Simulation summary

Calculations on the (010) surface of Pd2Sn (Pnma) (8.7 Å film) with DFT (r2SCAN) yield a density of states N(E) averaged over approximately EF ± 0.2 eV of 0.496 states/eV per atom. With PET-MAD-S 1.6 (machine-learned potential), we obtain for Mo2Sb3 (C2/m, No. 12) a bulk modulus B0 of 61 GPa. With DFT-PBEsol, we obtain for Ag3Ba2Se2S2 (I4/mmm, No. 139) a cell parameter a of 4.779 Å, a c of 18.89 Å, a density of 6.316 g/cm³, a mean nearest-neighbor separation of 2.717 Å and a shortest interatomic distance of 2.389 Å. With SCAN, we obtain for Sb(Si) in ZrSiS (P4/nmm, No. 129) (sublattice concentration 1/8) (remark: doubtful: it includes the strain energy of another functional's geometry) a substitutional energy of 1.29 eV.